Q: What does PET-OMat-S (machine-learned potential) give for rhombohedral ZnMn2TiO6 (No. 146) (-0.75% (0001) biaxial strain)?
A: The volume per atom is 10.7 Å³/atom.

Q: What does SCAN+rVV10 give for cubic Pd3Al (No. 225)?
A: The DOS within ~0.2 eV of E_F is 0.364 states/eV per atom and the average v_F is 6.617 10⁵ m/s.

Task: estimate the DFT-PBEsol result for tetragonal BaY2N2 (No. 139).
Answer: volume per atom 21.7 Å³/atom

Task: estimate the AM05 result for trigonal Ni5CuIn9 (No. 157).
Answer: DOS within ~0.4 eV of E_F 0.307 states/eV per atom

Task: estimate the SevenNet-l3i5 (machine-learned potential) result for orthorhombic Nb12InAl3 (No. 47) (uniaxial strain ∥ [010]: -0.75%).
Answer: energy relative to the unstrained structure 0.525 meV per atom and σ (uniaxial, tension positive) -1.247 GPa

Q: What does DFT-PBEsol give for monoclinic KAuCdSe2 (No. 13)?
A: The volume per atom is 27.8 Å³/atom.

Task: estimate the rev-vdW-DF2 result for monoclinic ZrTi2SeS5 (No. 8).
Answer: volume per atom 20.5 Å³/atom

Task: estimate the MACE-MPA-0+D3(BJ) (machine-learned potential) result for hexagonal CsGdO2 (No. 194).
Answer: volume per atom 18.9 Å³/atom